Computed values

Crystal	Space group	System	Theory	Remark	Result
ordered Sn0.25Ge0.125Si0.625	Amm2, orthorhombic	-	DFT (LDA)	-	E_form 0.09 eV per atom
SrPbNb2O6	Fm-3m	Tl substituting for Pb, 1 in 4	DFT-r2SCAN	doubtful: a reported test of magnetic order or of stability may not show what is said of it	substitution energy E_sub -1.31 eV